Simulation summary

We ran GGA-PBEsol on tetragonal AuSn (space group P4/mmm, #123) and found that its elastic Debye temperature is 85.46 K. When orthorhombic scandium oxide fluoride (ScOF) (space group Pmmn, #59) is calculated with HSE06+D3, the calculated smallest direct gap is 6.575 eV. We ran DFT-LDA on monoclinic Ti3MoSi4 (space group Pm, #6) ((001) plane strained biaxially by -3%) and found that its calculated band gap is 0.00 eV. We ran SCAN on CoRh4 (space group I4/m) (on the lattice of IrRh4) and found that its density of states within about 0.2 eV of the Fermi level is 1.265 states/eV per atom, its spin polarisation near the Fermi level is -3.35 % and its largest spin moment on one atom is 2.264 μB.